DFT results

| compound | symmetry | functional | pressure coefficient of the band gap dE_g/dP [meV/GPa] | calculated hydrostatic deformation potential of the gap (dE_g/dlnV) [eV] | calculated logarithmic volume derivative of the minimum direct bandgap [eV] | bulk modulus B [GPa] |
|---|---|---|---|---|---|---|
| Cl2O3Si2 | R-3 | r2SCAN+rVV10 | -66.3 | 0.66 | 0.66 | 9.9 |
| barium hexafluoronickelate(IV) (BaNiF6) | R-3m | r2SCAN+U | -4.2 | 0.24 | 0.24 | 58.4 |